Simulation summary

When Ir2Pt2Cu (#164) is calculated with DFT-LDA, the shear modulus of elasticity is 119 GPa and the Young's modulus of elasticity is 318 GPa.